First-principles data

PBEsol run on InZn2La2 (space group P4/mbm, tetragonal), neutral La_In, 30-atom cell, from the pure elements finished: E_f = 1.56 eV
MACE-MPA-0 (machine-learned potential) run on Ti3Nb3Al10 (space group Cmmm), neutral Ti vacancy (next to 8 Al and 4 Ti), 32-atom cell, from the pure elements finished: E_f = 1.74 eV
PET-OMat-S (machine-learned potential) run on Ni3Mn (space group I4/mmm, tetragonal), neutral Ni_Mn, 32-atom cell, Mn-rich (remark: not the ground state) finished: E_f = 0.45 eV
r2SCAN+D4 run on AlB4P3As2 (space group R3m, rhombohedral), neutral V_Al, 70-atom cell, from the pure elements finished: E_f = 0.63 eV
r2SCAN run on MoNb4CN4 (space group P3m1, trigonal), neutral V_Nb (site 1 of 4), 40-atom cell, from the pure elements finished: E_f = 4.14 eV
vdW-DF3-opt2 run on Pd4GaAl3 (space group R3), neutral N interstitial, 32-atom cell, from the pure elements (remark: doubtful: it includes the strain energy of another functional's geometry) finished: E_f = 1.86 eV
HSE06 run on AgSrBa2 (space group R3m, rhombohedral), neutral V_Ba (3-fold site), 28-atom cell, from the pure elements (remark: doubtful: it includes the strain energy of another functional's geometry) finished: E_f = 0.66 eV
SevenNet-0 (machine-learned potential) run on SnGe5 (space group P3m1), neutral Ge vacancy (site 3 of 10), 48-atom cell, Sn-rich (remark: doubtful: a label or description may not fit the structure that was computed) finished: E_f = 0.53 eV